Computed values

Compound  Symmetry  Case  Theory  ρ₀λ product along a (constant mean free path approximation) [×10⁻¹⁶ Ω m²]  b-axis ρ₀λ figure of merit in the constant-mean-free-path approximation [×10⁻¹⁶ Ω m²]  c-axis ρ₀λ figure of merit in the constant-mean-free-path approximation [×10⁻¹⁶ Ω m²]  Product of bulk resistivity and electron mean free path ρ0λ (constant λ, conductivity averaged over directions) [×10⁻¹⁶ Ω m²]
orthorhombic Hf₂Ni₃Si₄  No. 64  after r2SCAN structural relaxation, unit cell with a < c < b  HSE06 hybrid DFT  14.4  39.1  18.0  19.9